DFT results

* fergusonite YNbO4 (C2/c): PET-OMAD-S (machine-learned potential) bulk modulus K 150 GPa
* ordered BeZnS0.5Te1.5 (P-4m2): MACE-MPA-0 (machine-learned potential) bulk modulus K 57 GPa
* CuAlSeS (Cc): PBEsol bulk modulus K 82 GPa
* RuTi2NbN4 (P3m1): PET-MAD-S 1.6 (machine-learned potential) bulk modulus K 261 GPa
* Sc2GeTe (R3m): PET-OMat-S (machine-learned potential) bulk modulus K 65 GPa
* Co5Ag2 (I4/mmm): MACE-MPA-0 (machine-learned potential) bulk modulus K 131 GPa
* AuAg3CsRbAs2 (Cm): PBEsol bulk modulus K 30 GPa
* LaPtAsO6 (P312): MACE-MPA-0 (machine-learned potential) bulk modulus K 144 GPa